First-principles data

HSE06 run on Ba₂ZnP₂ [Ibam, orthorhombic] finished: ε∞ = 7.96, index of refraction (n) = 2.82, linear birefringence = 0.294, electronic zero-frequency reflectivity R(0) = 0.227, electronic polarizability αe = 23.5 Å³ per formula unit
r2SCAN and r2SCAN+rVV10 run on Ba₄Si₂Te₅Se₃ [P1, triclinic] finished: ε∞ = 5.97, ionic dielectric constant ε_ion = 6.27, index of refraction (n) = 2.44, linear birefringence = 0.080, electronic zero-frequency reflectivity R(0) = 0.176, electronic polarizability αe = 71.4 Å³ per formula unit
HSE06 run on Mg₂In₂S₅ [P-3m1, trigonal] finished: ε∞ = 5.12, index of refraction (n) = 2.26, linear birefringence = 0.024, electronic zero-frequency reflectivity R(0) = 0.150, electronic polarizability αe = 27.7 Å³ per formula unit
HSE06 run on Rb2Li14Pb3O14 [Immm] finished: ε∞ = 3.32, index of refraction (n) = 1.82, linear birefringence = 0.063, electronic zero-frequency reflectivity R(0) = 0.085, electronic polarizability αe = 38.7 Å³ per formula unit
r²SCAN run on KNaV₂O₆ [C2/c, monoclinic] finished: ε∞ = 3.09, ionic dielectric constant ε_ion = 3.61, index of refraction (n) = 1.76, linear birefringence = 0.179, electronic zero-frequency reflectivity R(0) = 0.076, electronic polarizability αe = 14.6 Å³ per formula unit
HSE06 run on AuV₃O₉ [C2/c, monoclinic] finished: ε∞ = 4.04, index of refraction (n) = 2.01, linear birefringence = 0.216, electronic zero-frequency reflectivity R(0) = 0.112, electronic polarizability αe = 25.7 Å³ per formula unit
HSE06 run on La₂ZnNiO₆ [C2/m, monoclinic] finished: ε∞ = 6.53, index of refraction (n) = 2.56, linear birefringence = 0.043, electronic zero-frequency reflectivity R(0) = 0.191, electronic polarizability αe = 17.8 Å³ per formula unit
HSE06 run on C₉H₁₁MnN₉O₂ [C2/c, monoclinic] finished: ε∞ = 3.00, index of refraction (n) = 1.73, linear birefringence = 0.419, electronic zero-frequency reflectivity R(0) = 0.072, electronic polarizability αe = 29.3 Å³ per formula unit
HSE06 run on NaAg(NO₂)₂ [Fdd2, orthorhombic] finished: ε∞ = 2.58, index of refraction (n) = 1.60, linear birefringence = 0.289, electronic zero-frequency reflectivity R(0) = 0.054, electronic polarizability αe = 9.02 Å³ per formula unit
HSE06 run on Sr₂SnSe₃ [Immm, orthorhombic] finished: ε∞ = 7.92, index of refraction (n) = 2.81, linear birefringence = 0.663, electronic zero-frequency reflectivity R(0) = 0.226, electronic polarizability αe = 29.4 Å³ per formula unit
HSE06 run on AgSnSbS₄ [Imma, orthorhombic] finished: ε∞ = 8.52, index of refraction (n) = 2.92, linear birefringence = 0.160, electronic zero-frequency reflectivity R(0) = 0.240, electronic polarizability αe = 28.6 Å³ per formula unit
HSE06 run on Rb₃Ta(O₂)₄ [I-42m, tetragonal] finished: ε∞ = 2.53, index of refraction (n) = 1.59, linear birefringence = 0.018, electronic zero-frequency reflectivity R(0) = 0.052, electronic polarizability αe = 16.2 Å³ per formula unit
r²SCAN run on Sr₃Al₂HfO₈ [P-3m1, trigonal] (remark: has imaginary modes) finished: ε∞ = 3.43, index of refraction (n) = 1.85, linear birefringence = 0.033, electronic zero-frequency reflectivity R(0) = 0.089, electronic polarizability αe = 20.7 Å³ per formula unit, highest polar longitudinal optical phonon frequency = 993 cm-1
r²SCAN run on ZnSe [R3m, rhombohedral] finished: ε∞ = 6.34, ionic dielectric constant ε_ion = 3.00, index of refraction (n) = 2.52, linear birefringence = 0.011, electronic zero-frequency reflectivity R(0) = 0.186, electronic polarizability αe = 6.96 Å³ per formula unit; vs experiment: ZnSe (F-43m): electronic permittivity 6.1 (300 K); ZnSe (cubic, F-43m): refractive index 2.6 (single crystal, at 633 nm)
r²SCAN run on VIrGe [F-43m, cubic] finished: ε∞ = 25.4, ionic dielectric constant ε_ion = 13.5, index of refraction (n) = 5.04, linear birefringence = 0.000, electronic zero-frequency reflectivity R(0) = 0.447, electronic polarizability αe = 10.4 Å³ per formula unit
r²SCAN run on La3BiO6 [R-3] finished: ε∞ = 4.50, index of refraction (n) = 2.12, linear birefringence = 0.048, electronic zero-frequency reflectivity R(0) = 0.129, electronic polarizability αe = 23.3 Å³ per formula unit, highest polar longitudinal optical phonon frequency = 533 cm-1